First-principles data

[DFT-PBEsol] Mg2CdSnZn4O8 [P1]: density = 5.349 g/cm³, mean distance to the nearest neighbour = 2.003 Å, lattice constant a = 5.821 Å, lattice constant b = 6.575 Å, lattice constant c = 6.580 Å, mean distance from Cd to its 4 nearest neighbours = 2.204 Å
[DFT-PBEsol] NbSiC2 [P3m1], V_Nb (q = 0) (site 1 of 3), simulation box of 48 atoms: mean outward shift of the defect site's first shell of neighbours = 0.033 Å, largest shift of a host atom = 0.153 Å